Computed values

## Hf2TeO6 (#15)
r2SCAN+rVV10 results
volume: 12.5 Å³ per atom

## GaScLa2 (#139)
r2SCAN meta-GGA results
volume: 30.6 Å³ per atom

## PdAs2S4 (#14)
r2SCAN+rVV10 results
volume: 21.5 Å³ per atom

## NbGaO3 (#12)
r2SCAN meta-GGA results
volume: 14.4 Å³ per atom